{"compound": "ytterbium-doped wurtzite GaN (4.17% of cation sites)", "system": "σ = 0, monodomain, single SQS configuration, Ga46Yb2N48", "method": "LDA", "remark": "the same calculation in r2SCAN+rVV10 missed its lab check", "d33 [pm/V]": 3.4, "d31 [pm/V]": -1.7, "d15 [pm/V]": -3.6, "d33,f with in-plane substrate clamping, along c [pm/V]": 2.41}
{"compound": "polar orthorhombic (Pca21) Hf0.5Zr0.5O2 with V on 12.5% of the cation sites and N on 6.25% of the anion sites", "system": "stress-free, one quasi-random Hf14Zr14V4O60N4 cell, single domain, axis 1 the long one and 3 along the polarization as counted from fluorite", "method": "LDA", "remark": "not checked against measurements", "33 component of the piezoelectric stress tensor e [C m⁻²]": -2.13, "31 component of the piezoelectric stress tensor e [C m⁻²]": -2.73, "32 component of the piezoelectric stress tensor e [C m⁻²]": -2.19, "15 component of the piezoelectric stress tensor e [C m⁻²]": -0.44, "24 component of the piezoelectric stress tensor e [C m⁻²]": 0.78}
{"compound": "Mn on Al sites at the (211) twin boundary in θ-CuAl2", "system": "0.74 nm² per solute atom", "method": "RPBE", "remark": "not checked against measurements", "solute binding energy at the most stable site relative to a substitutional site in bulk CuAl2, negative if bound [eV]": -0.43}
{"compound": "amorphous InGaZnO_x (In/Ga/Zn molar ratio 4/1/1)", "system": "O atom (bonded to 3 In at 2.06 to 2.09 Å) (the lower in coupling of 2 such), quenched, defect-free, sample ID 1", "method": "LAK on r2SCAN geometries", "remark": "such values missed their lab check; a learned potential made the glass", "electric quadrupole coupling constant C_Q of the O-17 nucleus [MHz]": 3.03}
{"compound": "dissociation of gaseous MoCl5(NCO) into MoCl5 and NCO", "method": "r2SCAN-D4//ωB97X-D3(BJ)", "remark": "not checked against measurements", "BDE at 0 K [eV]": 1.96}
{"compound": "cubic nickel monoaluminide (NiAl)", "space_group": "Pm-3m, cubic", "system": "uniaxial tension along [100] superimposed on a constant hydrostatic pressure of 4 GPa, other stress components relaxed, stress and strain relative to the hydrostatic state", "method": "r2SCAN", "volume change at 1% tensile strain [%]": 0.2, "volume change at 2.5% tensile strain [%]": 0.5, "volume change at 5% tensile strain [%]": 1.0, "volume change at 7.5% tensile strain [%]": 1.4, "volume change at 10% tensile strain [%]": 1.8, "volume change at 12.5% tensile strain [%]": 2.2}
{"compound": "R3m-phase InGaZnO4 doped on the In site at Nb/(Nb + In) = 11.1 at.% (1.4×10²¹ Nb atoms/cm³)", "system": "Ga and Zn ordered into separate layers, periodic C1h impurity centers in the neutral charge state, lattice vectors from r2SCAN before doping, SOC off", "method": "TASK on r2SCAN geometries", "remark": "not checked against measurements; another form is close in energy, and other methods may prefer it; dopant states pin the Fermi level, so the carrier count is an estimate", "supercell magnetic moment per dopant atom [μB]": 1.19, "site-projected magnetic moment of Nb [μB]": 0.96, "contribution of Nb's neighbours to the magnetic moment [μB]": -0.09}
{"compound": "low-density amorphous InGaZnO4 (5.53 g/cm³)", "system": "In atom (bonded to 5 O at 2.05 to 2.39 Å), quenched, defect-free, sample ID 4", "method": "HSE06 on r2SCAN geometries", "remark": "such values missed their lab check, which had only other elements; a learned potential made the glass", "¹¹⁵In nuclear quadrupole coupling constant (C_Q) [MHz]": 239}